Calculated properties

Calculations on Os<sub>2</sub>W (space group I4/mmm) with PBE yield a net magnetic moment μ of 0.00 μ_B/atom.

Calculations on PdCoF<sub>6</sub> (space group R-3) with r2SCAN+U yield a net magnetic moment μ of 0.38 μ_B/atom.

With PBE, we obtain for Ga<sub>3</sub>Y<sub>5</sub> (space group P6<sub>3</sub>/mcm) a net magnetic moment μ of 0.00 μ_B/atom.

With r2SCAN+U, we obtain for Mo<sub>2</sub>CaO<sub>4</sub> (space group Fd-3m) a net magnetic moment μ of 0.00 μ_B/atom.